First-principles data

formula & space group & case & theory & density of states within about 0.4 eV of the Fermi level [states/eV per atom] \\
\hline
tetragonal YRh2GaSi & P4/nmm & - & optB86b-vdW & 0.579 \\
trigonal tantalum disilicide & P3_112 & tantalum-site tungsten (W_Ta), 1 out of 9 & DFT-LDA & 0.297 \\
orthorhombic Mo3Ag & Cmmm & neutral silver monovacancy (V_Ag), calculated in a cell of 36 atoms & DFT (r2SCAN) & 0.669 \\
monoclinic In3Al2N3As2 & Cm & - & vdW-DF-cx & 0.060 \\